Calculated properties

[optB88-vdW//rev-vdW-DF2] cyclo[C(CH2)CHCHCHCH]* → cyclo[C(CH)CHCHCHCH]* + H* on Rh(100) (remark: the same calculation in rev-vdW-DF2 missed its lab check): activation barrier from the adsorbed reactant = 0.95 eV, energy of the transition state relative to the gas-phase reactant = -2.95 eV
[PBE0-D3(BJ)//ωB97X-D3(BJ)] gas-phase reaction Al(CH3CH(CH3)O)(CH3)2 + SiCl(OSiH3)3 → Al(CH3CH(CH3)O)(CH3)Cl + Si(CH3)(OSiH3)3, second reactant: a molecular model of a chloride; surface modeled: silica (remark: not checked against measurements; the pair has a much lower bound form, so the molecule may stay on the site instead): reaction enthalpy at 298 K = -76.6 kJ/mol
[ωB97X-D3(BJ)] the reactant complex of the gas-phase protolysis Al(CH3)2Cl + PH3 → Al(CH3)2(PH2) + HCl, singlet: Al-Cl distance (bond that the reaction breaks) = 2.16 Å, Al-Cl Mayer bond order (bond that the reaction breaks) = 1.02, H-P distance (bond that the reaction breaks) = 1.41 Å, H-P Mayer bond order (bond that the reaction breaks) = 0.96, Al-P distance (bond that the reaction forms) = 2.52 Å, Al-P Mayer bond order (bond that the reaction forms) = 0.45
[harmonic transition-state theory on rev-vdW-DF2] reaction Al(acac)I2* → Al(acac)I* + I* on Al-terminated NiAl(100), acac: acetylacetonate (remark: this method missed its lab check on barriers; the barrier may be too low, as DFT didn't follow the whole path): log10 of the forward rate constant in s⁻¹ (200 °C) = 8.1, log10 of the forward rate constant in s⁻¹ (300 °C) = 8.7, log10 of the forward rate constant in s⁻¹ (400 °C) = 9.1, log10 of the backward rate constant in s⁻¹ (300 °C, per site at unit coverages) = 5.6, log10 of the reaction probability per collision from the gas (300 °C) = 0.0
[rev-vdW-DF2] AlCl on the (001) face of Al/Cu-terminated η2-CuAl in the b < c < a setting (remark: this method missed its lab check): adsorption energy (negative if bound) = -1.90 eV, formation energy (against Al(s), HCl(g) and H2(g)) = -1.51 eV
[LAK with a full core hole on r2SCAN geometries] a-Ga-Zn-O (cation ratio Ga:Zn = 2:1), O atom (neighbours Ga at 1.84 Å (which has 5 O), Zn at 1.90 Å (4 O), Zn at 1.93 Å (3 O)), non-defective cell, melt-quench realization 8, spectrum broadened by 1 eV, photon energies calibrated using the experimental ZnO peak (remark: such values missed their lab check; a learned potential made the glass): onset of the O K-edge absorption (where the cross-section reaches 0.25 Mb) = 531.93 eV, centroid of the O K-edge absorption (over 528 to 548 eV) = 538.74 eV, peak energy of the O K-edge absorption (1st of 2 peaks) = 533.3 eV, peak energy of the O K-edge absorption (2nd of 2 peaks) = 537.2 eV
[rev-vdW-DF2] substitutional Mo at the Co site 3.8 Å below the Co/Si-terminated CoSi2(110) surface (remark: metastable, as the impurity lies lower away from the site): height of Mo above the clean surface's top atoms = -3.25 Å, displacement of Mo from the lattice site = 0.54 Å, distance from Mo to the nearest Si = 2.48 Å, Bader charge of Mo = 0.00 e, largest displacement of a host atom = 0.75 Å
[RPBE//rev-vdW-DF2] reaction Pt(acac)2(g) + 4 chd(g) → Pt(s) + 2 Hacac(g) + 4 C6H6(g) + 3 H2(g), Hacac: acetylacetone (enol), acac: acetylacetonate, chd: 1,3-cyclohexadiene (remark: this method missed its lab check, putting depositions too far uphill): electronic reaction energy = -2.58 eV, reaction free energy with each gas at 1 bar (200 °C) = -5.69 eV, reaction free energy with each gas at 1 bar (300 °C) = -6.20 eV, reaction free energy with each gas at 1 bar (400 °C) = -6.71 eV
[DFT-HSE06] BN in F-43m, interstitial H, net spin 1 μB at charge 0 and 0 μB at charge -1, in a metastable form at charge -1 (remark: such values missed their lab check): relaxation energy (charge 0, from the geometry of charge -1) = 1.13 eV, Huang Rhys factor (charge 0, from the geometry of charge -1) = 9.2, effective phonon energy (charge 0, along the 0/-1 configuration coordinate) = 118 meV, relaxation energy (charge -1, from the geometry of charge 0) = 0.82 eV, Huang Rhys factor (charge -1, from the geometry of charge 0) = 6.6, effective phonon energy (charge -1, along the 0/-1 configuration coordinate) = 119 meV
[a mean-field microkinetic model on rev-vdW-DF2 (worse than guessing on published processes)] thermal ALD of MoSi2 on Si-terminated hexagonal MoSi2(10-11) from Mo(PF3)6, then SiH3Cl, doses: 10 Pa for 2 s then 100 Pa for 10 s, with 5 s purges (remark: this model missed its lab check; no growth of MoSi2; that may be false, as this functional puts deposition too far uphill): net Mo growth per cycle (400 °C) = 0.00 atoms/nm², net Si growth per cycle (400 °C) = 0.00 atoms/nm²
[r2SCAN+rVV10 + harmonic transition-state theory on rescaled r2SCAN geometries and vibrations] tantalum in Im-3m, migration of the Br interstitial (remark: not checked against measurements; most of the impurity would be trapped at vacancies, so a measured diffusivity would be lower): log10 of the diffusivity in m²/s (100 °C) = -16.5, log10 of the diffusivity in m²/s (400 °C) = -12.2, log10 of the diffusivity in m²/s (800 °C) = -10.3, activation energy of diffusion (Arrhenius slope at 400 °C) = 0.71 eV, log10 of the diffusion prefactor D0 in m²/s (400 °C) = -6.9
[r2SCAN+rVV10] GaN(0001), with NH2 on three in four of the top Ga atoms and NH3 on the rest, after adsorbing 7.6 HCl per nm², reaction HCl(g) → HCl(surface, split or whole), 1.05 nm² cell (remark: not checked against measurements; a rebuilt layer, which a real surface needn't reach; the polar slab has an unscreened field): mean reaction energy (from zero up to this coverage) = -1.53 eV, mean reaction energy (from 5.7 per nm² up to this coverage) = -1.28 eV
[r2SCAN+rVV10] amorphous SiO2 with 4.1 OH per nm², gain peak (mostly the antisymmetric deformation of CH3 bonded to O) in the infrared difference spectrum (after less before, reacting groups only, field normal to the surface, 20 cm-1 line width) of the step O-H* + O-Hf(OMe)3* → (O)2Hf(OMe)2* + MeOH (earlier: Hf(OMe)4 monomer binds at O-H and loses OMe as MeOH), 1.5 nm² cell (remark: not checked against measurements; one small patch, and a learned potential made the glass; the product may have lower forms): infrared intensity gained (per cell, as that of one line of the same height) = 4.4 km/mol
[harmonic transition-state theory on r2SCAN+rVV10//rev-vdW-DF2] reaction NiCp(NO)* → Ni(Cp)* + NO* on Ni-terminated δ-Ni2Si(100) (axes b < a < c) precovered with 13.4 Si per nm², slab cell with a surface area of 1.05 nm² (remark: the same calculation in rev-vdW-DF2 missed its lab check on clean surfaces' barriers; an adsorbed state may be short-lived; may be too fast, as any rise to the separated fragments isn't counted): log10 of the forward rate constant in s⁻¹ (200 °C) = 5.2, log10 of the forward rate constant in s⁻¹ (300 °C) = 6.6, log10 of the forward rate constant in s⁻¹ (400 °C) = 7.5
[binary-encounter-Bethe (BEB) theory on G0W0 levels//ωB97X-D3(BJ)] gaseous GeF4(NMe3), name: tetrafluoro(trimethylamine)germanium (remark: not checked against measurements): total electron-impact ionization cross section at 12 eV = 0.00300 Å², total electron-impact ionization cross section at 15 eV = 0.391 Å², total electron-impact ionization cross section at 20 eV = 3.43 Å², total electron-impact ionization cross section at 30 eV = 9.15 Å², total electron-impact ionization cross section at 50 eV = 14.9 Å², total electron-impact ionization cross section at 70 eV = 16.9 Å²
[LAK on r2SCAN geometries] amorphous multicomponent oxide with In, Ga and Zn cations in a mole ratio of 1:1:4, O atom (bonded to 4 Zn; 3.80 Å from the defect) at interstitial H (charge -1; as a hydroxyl; nearest metals Zn at 2.5 Å, Zn at 2.5 Å, Zn at 2.5 Å, Zn at 2.8 Å and Ga at 3.2 Å) (remark: such values missed their lab check; a learned potential made the glass; it may ionize in a larger cell; metals trap two of the electrons, and in HSE06 such forms are almost never as stable as charge +1): quadrupole coupling C_Q of ¹⁷O = 1.86 MHz
[LAK on r2SCAN geometries] amorphous multicomponent oxide with In, Ga and Zn cations in a mole ratio of 1:3:6, O atom (bonded to 1 In, 1 Ga and 1 Zn; 3.34 Å from the defect) at interstitial H (charge -1; as a hydroxyl; nearest metals Zn at 2.4 Å, Zn at 2.4 Å, Ga at 2.6 Å, In at 2.7 Å and Ga at 3.0 Å) (remark: such values missed their lab check; a learned potential made the glass; metals trap two of the electrons, and in HSE06 such forms are almost never as stable as charge +1; includes a lasting rearrangement of the glass): quadrupole coupling C_Q of ¹⁷O = 4.15 MHz
[HSE06 + one-dimensional multiphonon theory] monoclinic hafnium oxide in P2_1/c, La-Cu pair (La_Hf–Cu_i), spin state with total moment 1 μB for defect charge +1 and 0 μB for defect charge 0 (remark: one vibration describes it poorly; the host also self-traps holes; depends on where the coupling is taken; such values missed their lab check badly, and real capture can be far faster): direct multiphonon capture cross-section at 300 K (hole capture at charge 0) = 5.2e-18 cm², direct multiphonon capture cross-section at 150 K (hole capture at charge 0) = 2.4e-18 cm², direct multiphonon capture cross-section at 450 K (hole capture at charge 0) = 1e-17 cm², direct multiphonon capture coefficient at 300 K (hole capture at charge 0) = 3.4e-11 cm³/s, activation energy of the capture cross-section near 300 K (hole capture at charge 0) = 0.04 eV
[harmonic transition-state theory on rev-vdW-DF2] Hf(NH₃)F₂* → HfF₂* + NH₃* on Hf/N-terminated HfN(100) (remark: this method missed its lab check on barriers): log10 of the forward rate constant in s⁻¹ (200 °C) = 3.3, log10 of the forward rate constant in s⁻¹ (300 °C) = 4.9, log10 of the forward rate constant in s⁻¹ (400 °C) = 6.1, log10 of the backward rate constant in s⁻¹ (300 °C, per site at unit coverages) = 5.8
[optB88-vdW//rev-vdW-DF2] reaction Ir(MeCp)(cod)* → Ir(cyclo[CCH2CH2CHCHCH2CH2CH])(MeCp)* + H* on Ir(211) precovered with 7.7 NH per nm², 1.82 nm² cell, cod: 1,5-cyclooctadiene (remark: the same calculation in rev-vdW-DF2 missed its lab check on clean surfaces' barriers; DFT didn't follow the whole path): activation barrier from the adsorbed reactant = 1.36 eV
[LAK on r2SCAN geometries] amorphous multicomponent oxide with In, Ga and Zn cations in a mole ratio of 3:2:1, O atom (bonded to 2 In and 1 Ga; 2.89 Å from the defect) at an O vacancy holding one H (charge -1; as H on metal; the missing O was bonded to 1 In and 2 Ga; nearest metals Ga at 1.8 Å, In at 2.4 Å, Ga at 2.8 Å, In at 3.4 Å and Ga at 3.5 Å) (remark: such values missed their lab check; a learned potential made the glass; it may ionize in a larger cell; metals trap two of the electrons, and in HSE06 such forms are almost never as stable as charge +1): quadrupole coupling C_Q of ¹⁷O = 5.36 MHz
[ωB97M-V//ωB97X-D3(BJ)] gaseous Mo(CO)4(py)⁻, anion of: tetracarbonyl(pyridine)molybdenum: ground-state spin multiplicity = 2
[r2SCAN with half a core hole] amorphous multicomponent oxide with In, Ga and Zn cations in a mole ratio of 2:1:3, O atom (neighbours Zn at 1.88 Å (which has 3 O), In at 2.07 Å (5 O), In at 2.15 Å (5 O), Zn at 2.22 Å (5 O)), non-defective cell, melt-quench realization 3, spectrum broadened by 1 eV, photon energies calibrated using the experimental ZnO peak (remark: not checked against measurements; a learned potential made the glass): peak cross-section of the O K-edge absorption (1st of 2 peaks) = 1.11 Mb, peak cross-section of the O K-edge absorption (2nd of 2 peaks) = 0.75 Mb
[r2SCAN+rVV10//rev-vdW-DF2] SiH3 adsorbed on Co/Si-terminated CoSi(100) precovered with 6.8 CH3 per nm², 1.17 nm² cell (remark: the same calculation in rev-vdW-DF2 missed its lab check on clean surfaces; the slab's lower magnetic state isn't used): formation energy (against SiH4(g) and H2(g)) = -0.74 eV, change in adsorption energy from the clean surface (positive if weaker) = 0.71 eV